Simulation summary

crystal; symmetry; case; functional; remark; result
the gas-phase dissociative ionization e⁻ + RuH2(CO)3 → RuH(CO)3 + H⁺ + 2 e⁻; -; -; r2SCAN-D4//ωB97X-D3(BJ); not checked against measurements; minimum energy thermochemically required for the reaction at 0 K 16.52 eV
Re replacing one Mo atom in an isolated Janus MoSSe monolayer of 2H type; -; -; rev-vdW-DF2; -; favoured charge state q for EF in the middle of the gap 1 e
unsupported (11-20) nanosheet of 10 cation layers taken from the wurtzite polymorph of ZnO (P6_3mc); -; biaxially strained by +2%, no adsorbates; LDA on r2SCAN+rVV10 geometries; not checked against measurements; "surface formation energy (mean of both faces, relative to the equally strained crystal) 1.1 J m⁻²; energy relative to the bulk wurtzite (P63mc) phase without strain 236.5 meV per cation; energy of the equally strained crystal that it was cut from relative to the bulk wurtzite (P63mc) phase without strain 23.1 meV per cation; absolute electrostatic potential energy difference between the vacuum regions on either side of the slab 0.01 eV"
Ge; -; Ag(Ge) center, spin magnetic moments of 1 and 2 μB in charge states 0 and -1, respectively; HISS; "the spin is unsure; such barriers missed their lab check, and real ones can be far lower"; "ΔEb for e⁻ capture (Marcus), initial charge state 0 1.35 eV; hole capture barrier from Marcus theory (initial charge state -1) 0.21 eV"
F-43m 3C-SiC with Sb impurities filling 3.12% of the Si sites (N_Sb = 1.5×10²¹ cm⁻³); -; neutral dopants arranged periodically, fixed undoped r2SCAN cell, without spin-orbit interaction; TASK on r2SCAN geometries; the same calculation in HSE06 missed its lab check; "calculated Eg(charged) − Eg(neutral) for the undoped host with as many extra electrons in jellium -0.045 eV; electron optical effective mass (undoped host, same electron concentration, jellium background) 0.346 m_e; unscreened plasma frequency of the undoped host with the same number of electrons in a jellium background 2.45 eV"
CH3O adlayer on Mo/Si-terminated t-MoSi2(110); -; in-plane cell area 1.25 nm²; RPBE//rev-vdW-DF2; "not checked against measurements; the surface itself rearranges; at best metastable in rev-vdW-DF2; may be far too high, as forms that rebuild the surface were set aside"; "mean energy of formation per adspecies at a surface density of 11.2 nm⁻², relative to CH4(g), H2O(g) and H2(g) 1.85 eV; mean energy of formation per adspecies at a surface density of 12.8 nm⁻², relative to CH4(g), H2O(g) and H2(g) 2.54 eV"
CaNi2Si; P63/mmc; -; LAK; not checked against measurements; "areal ballistic conductance for transport normal to the (0001) plane 0.332 ×10¹⁵ S/m²; areal ballistic conductance for transport normal to the (10-10) plane 0.887 ×10¹⁵ S/m²; areal ballistic conductance for transport normal to the (11-20) plane 0.880 ×10¹⁵ S/m²; areal ballistic conductance for transport normal to the (10-11) plane 0.846 ×10¹⁵ S/m²; direction-averaged specific Sharvin conductance 0.735 ×10¹⁵ S/m²"
AlBrCl3(ads) → AlBrCl2(ads) + Cl(ads) on Al-terminated γ-TiAl(110); -; -; rev-vdW-DF2; "this method missed its lab check; DFT didn't follow the whole path"; activation energy (Ea) relative to the adsorbed reactant state 0.99 eV
amorphous Ga-Zn-O with Ga:Zn = 5:1; -; "Ga atom (bonded to 5 O; 2.80 Å from the defect) at interstitial H (charge -1; as a hydroxyl; nearest metals Ga at 2.4 Å, Ga at 2.6 Å, Ga at 2.6 Å, Ga at 2.8 Å and Zn at 2.8 Å)"; r2SCAN; "such values missed their lab check; a learned potential made the glass; it may ionize in a larger cell; metals trap two of the electrons, and in HSE06 such forms are almost never as stable as charge +1; includes a lasting rearrangement of the glass"; "gallium-71 quadrupolar coupling C_Q -21.5 MHz; η (EFG) 0.20"
non-crystalline SiO2 carrying 4.1 OH per nm² of surface; -; "Cl atom (in ClHSi; bonded to Si) of the adsorbed product of the step O-H* + O-SiHCl2* → (O)2SiHCl* + HCl (earlier: SiHCl3 binds at O-H and loses Cl as HCl), coverage 0.69 × 10¹⁴ cm⁻²"; PBEsol ΔSCF on r2SCAN+rVV10 geometries; "its lab check passed, but had no case like this; one small patch, and a learned potential made the glass; the surface is metastable, as it has a lower form; the product may have lower forms"; Cl 2p3/2 core-level binding energy (CLBE, from the surface's pre-adsorption vacuum level, aligned to one measured peak) 205.92 eV
InGaZnO4; P2/m; Ga(Zn) center, ordered rows of gallium and zinc, defect charge +1; r2SCAN; such values missed their lab check, which had only other elements; In 3d binding energy shift relative to defect-free bulk in the initial-state approximation (single atom 3.5 Å from the defect centre) 0.31 eV
amorphous InGaZnO_x (In/Ga/Zn molar ratio 1/1/4); -; "O atom (bonded to 1 Ga and 3 Zn; 2.99 Å from the defect) at an O vacancy holding one H (charge -1; as H on metal; the missing O was bonded to 1 Ga and 3 Zn; nearest metals Ga at 1.7 Å, Zn at 2.0 Å, Zn at 2.5 Å, Zn at 2.6 Å and Zn at 3.3 Å)"; r2SCAN; "not checked against measurements; a learned potential made the glass; it may ionize in a larger cell; metals trap two of the electrons, and in HSE06 such forms are almost never as stable as charge +1; includes a lasting rearrangement of the glass; without the cell's charged background, about 0.2 eV higher per unit of positive charge; with the core hole its sign may differ"; "initial-state O 1s core-level shift (CLS) from the mean O binding energy in the defect-free film 0.17 eV; O 1s BE shift (initial state only, same atom, defective minus pristine) -0.03 eV"
Si; -; interstitial boron diffusion, path: the lowest for long-range travel, charge +1; PBEsol; "a rival form or path lies close; the same calculation in r2SCAN missed its lab check"; "migration volume ΔVm = ∂Em/∂P 19.6 Å^3; dE_m/dε for in-plane biaxial strain, (001) plane (ε > 0 in tension) -138 meV/%; minimum strain derivative of the migration barrier over orientations, uniaxial stress along [110] (tensile strain positive) -96 meV/%; (∂Em/∂ε)_max over orientations, uniaxial stress along [110], tension positive -33 meV/%"
volatilization of 2 formula units of crystalline HfI4 as one Hf2I8 molecule; -; structural motif: chains, space group: C2/c, formula units per primitive cell: 4; rev-vdW-DF2; "this method missed its lab check on differences between like compounds; probably too high, as the crystal has no thermal expansion or disorder; the crystal's vibrations may need more k-points"; ΔS_subl (T = 298 K, P = 1 bar) 256 J/(mol K)
first intermediate in the aqueous cleavage of the Si-N bond of SiH(NH2)2-NHSiH3 (a cluster model of hydrogen-rich nitride or polysilazane) by HF; -; "3 further explicit waters, etchant at 1 mol/L, associative path; at this point: adduct"; B3LYP-D4/C-PCM; -; "silicon–nitrogen separation along the bond to the leaving group 1.735 Å; Si-F bond length (entering group) 1.731 Å; new bond–leaving group bond angle 91 deg"
model native oxide of Mo: a-MoO3, 4.1 OH nm⁻²; -; reaction SiMe3(NMe2) → SiMe3* + NMe2* (SiMe3(NMe2) = (dimethylamino)trimethylsilane), 1.46 nm² surface unit cell, gas-phase pressure of 10 Pa; transition-state theory on HSE06-D3(BJ)//r2SCAN+rVV10; "r2SCAN+rVV10 missed its lab check on sticking probabilities; a lower, reacted state exists; an electron probably moves on adsorption; one patch of a glass that a learned potential made; the adsorbed molecule is an ion; the product can fall back, so it assumes a further step that takes 1 s; with estimated vibrations"; "log₁₀ of the net reaction rate per surface site (s⁻¹) at 150 °C, side reactions ignored -9.0; log₁₀ of the net reaction rate per surface site (s⁻¹) at 250 °C, side reactions ignored -7.9; log₁₀ of the net reaction rate per surface site (s⁻¹) at 350 °C, side reactions ignored -7.1; log₁₀ of the net reaction rate per surface site (s⁻¹) at 450 °C, side reactions ignored -7.4"
the gas-phase dissociative ionization e⁻ + GaH2(PH3) → GaH(PH3) + H⁺ + 2 e⁻; -; -; B2GP-PLYP-D3(BJ)//ωB97X-D3(BJ); not checked against measurements; minimum energy thermochemically required for the reaction at 0 K 15.45 eV
Hf9Ni11; I4/m; r2SCAN-relaxed structure; r2SCAN+SOC + Boltzmann transport with a constant mean free path; the same calculation in r2SCAN missed its lab check; "apparent carrier density 1/(e·abs(⟨RH⟩)) at 295 K 1.40 ×10²² cm⁻³; Hall mobility per nanometre of carrier mean free path (T = 295 K) 1.67 cm² V⁻¹ s⁻¹"
gas-phase dissociation RhCp(CO)(py)⁺ → RhCp(py) + CO⁺; -; py: pyridine; ωB97M-V//ωB97X-D3(BJ); not checked against measurements; E_diss at 0 K 9.53 eV
Al2Ti; Cmmm; antisite disorder, long-range order parameter -0.01, where 1 is ordered and 0 random, atoms at rest, averaged over directions; r2SCAN + Kubo-Greenwood on PBEsol geometries; "not checked against measurements; run without spin, though such a defect may be magnetic"; electrical resistivity in the T → 0 limit 150 μΩ cm
gas-phase protolysis RhCp(CO)2 + N2H4 → Rh(NH2NH)(CO)2 + CpH; -; -; transition-state theory with Eckart tunneling on ωB97M-V//ωB97X-D3(BJ); this method missed its lab check on rates; "common logarithm of the high-pressure limiting rate coefficient in cm³ molecule⁻¹ s⁻¹ at 100 °C -32.7; common logarithm of the high-pressure limiting rate coefficient in cm³ molecule⁻¹ s⁻¹ at 200 °C -28.9; common logarithm of the high-pressure limiting rate coefficient in cm³ molecule⁻¹ s⁻¹ at 300 °C -26.3; common logarithm of the high-pressure limiting rate coefficient in cm³ molecule⁻¹ s⁻¹ at 400 °C -24.5"
gaseous ZnMe(OSiMe3); -; name: methyl(trimethylsiloxo)zinc; binary-encounter-Bethe (BEB) theory on Hartree-Fock orbitals with an ωB97M-V threshold; not checked against measurements; "total ionisation cross section σ_ion for 10 eV electrons 0.108 Å²; total ionisation cross section σ_ion for 12 eV electrons 0.724 Å²; total ionisation cross section σ_ion for 15 eV electrons 2.20 Å²; total ionisation cross section σ_ion for 20 eV electrons 6.54 Å²; total ionisation cross section σ_ion for 30 eV electrons 12.6 Å²; total ionisation cross section σ_ion for 50 eV electrons 17.8 Å²"
clean (111) facet of Cu; -; "reaction C4H9S* → C4H8 + SH* at a full inhibitor layer of butanethiol (bound by BuSH → C4H9S* + ½ H2; 6.1 per nm²), A = 1.48 nm² per cell"; transition-state theory on rev-vdW-DF2//r2SCAN+rVV10; "r2SCAN+rVV10 missed its lab check on layers' densities and losses; a higher saddle may lie on the way; its electronic state is in doubt; with estimated vibrations"; "forward activation energy from the Arrhenius equation at 250 °C 2.00 eV; decadic logarithm of the rate constant for the forward step in s⁻¹ at 250 °C -6.3"
aqueous conversion of [Hf(C4H3O6)(OH)3(H2O)]²⁻ (distorted octahedral, singlet, ligand bound by 1 alcohol O and 1 carboxyl O, protonated at alcohol O) to [Hf(C4H3O6)(OH)3]²⁻ (octahedral, singlet, ligand bound by 1 alcohol O and 2 carboxyl O, protonated at alcohol O); -; "balanced by liquid water; ligand, in any protonation state: L-tartrate"; LC-ωPBE-D3(BJ)/SMD//B3LYP-D4 with no outer waters; not checked against measurements; standard free energy change ΔG° at 25 °C -21.2 kJ mol⁻¹